Simulation summary

Task: estimate the r²SCAN result for a pair made of substitutional tin and interstitial hydrogen in carbon in Fd3̄m (net spin moment: 1 μB for charge 0, 0 μB for charge -1) (remark: the pair isn't bound at some charges; such barriers missed their lab check, and real ones can be far lower).
Answer: electron capture barrier from Marcus theory (initial charge state 0) 0.61 eV

Task: estimate the r²SCAN molecular dynamics result for one impact of a neutral 5 eV F atom on ML MoS₂ (θ = 0°, impact point 0.1 Å from the topmost Mo, trajectory 1.77 Å and 1.80 Å from two uppermost S atoms, T = 0 K, depth measured downward from the host's top atom, negative above it) (remark: one trajectory, not a mean).
Answer: kinetic energy carried by the projectile 1.2 fs into the trajectory 5.47 eV, kinetic energy carried by the projectile 9.6 fs into the trajectory 5.55 eV, kinetic energy carried by the projectile 18.1 fs into the trajectory 5.29 eV, kinetic energy carried by the projectile 27.3 fs into the trajectory 3.37 eV, kinetic energy carried by the projectile 48.3 fs into the trajectory 0.11 eV and kinetic energy carried by the projectile 81 fs into the trajectory 0.37 eV

Q: What does r²SCAN give for Mg on In's site next to P on In's site in zinc-blende InP in F-43m (charge +1, Cs symmetry, local vibrational mode: the 11th highest of 12 found about its light atoms, in a phonon gap) (remark: its lab check passed, but had no case like this; further local modes may be missing)?
A: The harm. freq. is 190 cm^-1 and the harmonic wavenumber ν̃ of the ²⁶Mg-labelled defect (²⁶Mg replacing ²⁴Mg) is 190 cm^-1.

Task: estimate the HSE result for a pair made of a scandium substitutional on magnesium and a titanium substitutional on magnesium in magnesium oxide (charge +1, spin 1, about C2v symmetry, nucleus: O with 4 Mg at 2.07 to 2.16 Å, 1 Sc at 2.11 Å and 1 Ti at 2.15 Å, 2.15 Å from the atom with the most spin, mean of 2 alike).
Answer: net p-electron spin within the atom's projector augmented-wave sphere 0.006 electrons

Task: estimate the rev-vdW-DF2 result for the band of the symmetric C-H stretch of CH3 bonded to C (6 modes per cell) at the reacting site after the step O-H* + Hf(NEt2)4 → O-Hf(NEt2)3* + HNEt2 on hydroxylated α-cristobalite SiO₂(101) (single silanols, 4.9 OH/nm²) (lateral cell size 1.6 nm²) (remark: such values missed their lab check in r2SCAN+rVV10; the product may have lower forms).
Answer: harmonic vibrational frequency (intensity-weighted average) 2937 cm^-1

Q: What does r²SCAN+rVV10 give for the ligand transfer F* + AlCl(CH3)2 → CH3* + AlFCl(CH3), which hands CH3 to a top Al atom (originally bonded to 6 F; already with 1 CH3 in place of as many F) on α-AlF₃(011̄2) at its sixfold-coordinated site (lateral cell area of 1.92 nm²)?
A: The Bader charge on the reacting F atom in the transition state is -0.91 e and the Bader charge on the reacting C atom in the transition state is -0.70 e.

Q: What does HSE06 ΔSCF on r²SCAN+rVV10 geometries give for a Ni atom (in C8H18N2Ni; bonded to H and 2 N, and to 2 Si of the surface) of the adsorbed product of the step Si-H* + Ni(iPr-amd)2 → Si-Ni(iPr-amd)* + HiPr-amd (iPr-amd = N,N'-diisopropylacetamidinato) on H–Si(100)(2×1) with one Si–H bond per dimer atom (θ = 0.85 nm⁻²) (remark: not checked against measurements; the product may have lower forms; less sure for a transition metal in a compound)?
A: The ΔBE(Ni 2p3/2) vs. gas-phase Ni(CO)₄ (reference Ni bonded to 4 C) is -3.52 eV.

Task: estimate the r²SCAN result for InGaZnO₄ (R3m) doped with tantalum to 4.9×10²⁰ atoms/cm³ (4% of the indium sites) (non-SOC calculation, crystal with distinct Ga and Zn layers, ordered array of charge-neutral dopants, undoped lattice constants from r2SCAN) (remark: not checked against measurements).
Answer: EF − EC (undoped host with the same number of electrons in jellium) 1.140 eV

Q: What does r²SCAN on HSE06 geometries give for a pair made of a carbon substitutional on oxygen and an indium substitutional on hafnium in m-hafnium oxide (charge 0, spin 1/2, on the O site with 3 Hf at a mean 2.08 Å, about C1 symmetry, nucleus: O with 3 Hf at 2.13 to 2.18 Å and 1 In at 2.42 Å, 2.87 Å from the atom with the most spin)?
A: The spin-up minus spin-down electron count in the atom's Voronoi cell is 0.019 electrons.

Task: estimate the CCSD(T)//ωB97X-D3(BJ) result for the gas-phase protolysis Pt(CH3)2Cp(OH) + H2O → Pt(CH3)Cp(OH)2 + CH4 (remark: the same calculation in ωB97M-V missed its lab check on transition metals' reaction enthalpies).
Answer: ΔHr(T = 298 K) 35.4 kJ/mol

Task: estimate the BEEF-vdW on rev-vdW-DF2 geometries result for an ordered monolayer of the alcohol C12H26O (R-OH → RO* + ½ H2, R = dodecyl) on unfunctionalized TiN(100) (molecules packed at 3.74 per nm², 1 to a cell) (remark: this kind of calculation missed its lab check; such changes were mostly too negative).
Answer: ΔΦ 0.11 eV

Q: What does RPBE give for interfacial diffusion of H at the Cu(111)/α-quartz SiO₂(0001) coincidence interface with O termination (near-coincidence 4:1 cell, rotated through 0°, SiO₂ layer under 2.8% and 2.8% in-plane strain) (remark: the same calculation in r2SCAN missed its lab check; an idealized interface)?
A: The H interstitial migration barrier along [1̄01] is 1.13 eV and the H interstitial migration barrier along [12̄1] is 1.15 eV.

Task: estimate the ωB97M-V//ωB97X-D3(BJ) (ωB97X-V for some structures) result for the gas-phase insertion W(CH3)6 + SiF2 → W(SiF2CH3)(CH3)5.
Answer: transmission coefficient κ (Eckart tunneling, highest TS, 100 °C) 1, transmission coefficient κ (Eckart tunneling, highest TS, 200 °C) 1, transmission coefficient κ (Eckart tunneling, highest TS, 300 °C) 1 and transmission coefficient κ (Eckart tunneling, highest TS, 400 °C) 1

Q: What does r²SCAN+rVV10 give for a free-standing (010) film of 6 cation layers cut from polar orthorhombic (Pca21) ZrO2 (polar axis c, with 2 NH3 taken up on each face per 27 Å² cell) (remark: not checked against measurements; the bare film is only metastable)?
A: The integral adsorption energy per NH₃, starting from the uncovered film (negative for exothermic uptake) is -1.360 eV.

Q: What does DD-PBE0 on HSE06 geometries give for La on Hf's site next to interstitial H in HfZrO4 in Pc (polar orthorhombic phase, Hf and Zr in alternate (001) planes, charge -1, spin 1/2, about C1 symmetry, nucleus: Zr with 7 O at 2.07 to 2.30 Å, with the most spin) (remark: hardly checked against measurements for such a metal; this charge is never the stable one; much of the isotropic part may be the PAW potential's error; the isotropic part is numerically unsure by about 3 MHz; the orbital term is left out, and may be large; the isotropic part lacks core polarization)?
A: The isotropic hyperfine parameter a for zirconium-91 is 22.6 MHz.

Task: estimate the HISS result for a V_O + NH complex near the a-HfO₂/a-SiO₂ interface (0.3 Å into the a-HfO₂ from interface 1) (remark: one site in one model; a metastable level in HSE06; the same calculation in HSE06 missed its lab check).
Answer: thermodynamic transition level ε(+2/+1) relative to the valence band maximum of amorphous HfO₂ 1.63 eV and thermodynamic transition level ε(+1/0) relative to the valence band maximum of amorphous HfO₂ 1.50 eV